DFT results

According to r2SCAN, η-Hf3N2 [R-3m, No. 166] has an interband ε2 at 0.5 eV of 29, an interband ε2 at 0.75 eV of 30, an interband ε2 at 1 eV of 29, an interband ε2 at 1.25 eV of 30, an interband ε2 at 1.5 eV of 22 and an interband ε2 at 2 eV of 15.
According to r2SCAN+rVV10, Bi8S3 [R-3m] has an interband ε2 at 3 eV of 26 and an interband ε2 at 5 eV of 5.9.